First-principles data

## gas-phase dissociative electron attachment e⁻ + InMe(acac) → InMe⁻ + acac, acac: acetylacetonato
PBE0-D3(BJ)//ωB97X-D3(BJ) results
remark: not checked against measurements
reaction threshold energy from thermochemistry at 0 K: 2.16 eV

## bare monoclinic ZrO2(-111), C atom (in C3H10NSi; bonded to 3 H and Si; one of 3 alike) of reacted SiMe3(NHSiMe3) (split into C3H9Si (on O) and C3H10NSi (on Zr)), coverage 0.75 per nm²
HSE06 ΔSCF on r²SCAN+rVV10 geometries results
remark: its lab check passed, but had no case like this; other products may be lower
C 1s BE (vs. E<sub>vac</sub> of the adsorbate-free surface, one-point calibration to experiment): 289.15 eV